Simulation summary

Task: estimate the r2SCAN+D3(BJ) result for Sb at the Cu position in orthorhombic CuGeO3 (1 in 8) (remark: not the ground state).
Answer: net spin magnetisation per cell 6 μ_B and largest atomic spin magnetic moment 0.721 μ_B